Simulation summary

HSE06+SOC gives the In₀.₅₆₂₅Al₀.₄₃₇₅As/In₀.₂₅Al₀.₇₅As₀.₇₅Sb₀.₂₅ interface on InP(001) a barrier height for electrons going from In₀.₅₆₂₅Al₀.₄₃₇₅As to In₀.₂₅Al₀.₇₅As₀.₇₅Sb₀.₂₅ of 0.461 eV, a barrier height for holes going from In₀.₅₆₂₅Al₀.₄₃₇₅As to In₀.₂₅Al₀.₇₅As₀.₇₅Sb₀.₂₅ of -0.165 eV, a calculated Eg(In₀.₅₆₂₅Al₀.₄₃₇₅As) of 1.293 eV and a calculated Eg(In₀.₂₅Al₀.₇₅As₀.₇₅Sb₀.₂₅) of 1.589 eV.
r2SCAN with HSE06's opening gives amorphous SiO2/largely crystalline HfO2 with an oxide layer of 75% Li and 25% Mo (remark: a learned potential made the glass) a calculated band gap Eg of the slab of 3.450 eV.
r2SCAN+rVV10 predicts that a Ti₅Si₃ (101̄0)/Si₂N₂O (110) junction (remark: this method failed a lab check: work of separation) has a work of separation (WoS) of 2.89 J m⁻².
r2SCAN+rVV10 gives an OsAl₂ (001)/BiF₃ (010) junction a work of separation (WoS) of 2.22 J m⁻², a shortest interatomic distance across the interface of 1.75 Å and an interfacial dipole of -0.47 eV.
r2SCAN with HSE06 band edges predicts that ZrGe2 on Ge(001) has an electron barrier height of 0.49 eV and a hole barrier height of 0.17 eV.
r2SCAN+rVV10 gives a HoMg (100)/AlGaAs₂ (001) [zincblende (100)] junction a shortest interatomic distance across the interface of 2.58 Å and an interfacial dipole of -1.17 eV.
a dielectric-dependent hybrid+SOC predicts that the Sr₀.₅Ca₀.₅Zr₀.₇₅Ti₀.₂₅O₃/Ba₀.₅Sr₀.₅TiO₃ interface on Sr₀.₅Ca₀.₅Zr₀.₇₅Ti₀.₂₅O₃(001) (remark: this method failed a lab check: barrier for electrons) has a barrier height for electrons going from Sr₀.₅Ca₀.₅Zr₀.₇₅Ti₀.₂₅O₃ to Ba₀.₅Sr₀.₅TiO₃ of -0.997 eV.
r2SCAN+rVV10 with HSE06 band edges gives Sc₂Te₃ (001) covered by tetragonal BaTiO₃ (110) a barrier height for holes going from BaTiO₃ to Sc₂Te₃ of -2.89 eV and a barrier height for electrons going from Sc₂Te₃ to BaTiO₃ of 0.06 eV.
r2SCAN+rVV10 with HSE06 band edges predicts that HfSi (210)/HfS₃ (001) (remark: this method failed a lab check: a barrier's change between two metals on one substrate) has an electron barrier height of 0.18 eV and a hole barrier height of 1.76 eV.
r2SCAN+rVV10 with HSE06 band edges gives I4/mmm Pt2Si(112) on P-43m Cu3NbSe4(110) (remark: this method failed a lab check: a barrier's change between two metals on one substrate) an electron barrier height of 1.14 eV and a hole barrier height of 1.01 eV.
r2SCAN with HSE06 band edges predicts that C49-TiSi2 on Si(111), with segregated Ca (remark: this method failed its lab check) has an electron barrier height of 0.35 eV and a hole barrier height of 0.77 eV.
r2SCAN+rVV10 with HSE06 band edges gives Sb₂S₃ (100) covered by AgLaOS (001) a barrier height for holes going from AgLaOS to Sb₂S₃ of 1.17 eV and a barrier height for electrons going from Sb₂S₃ to AgLaOS of 1.77 eV.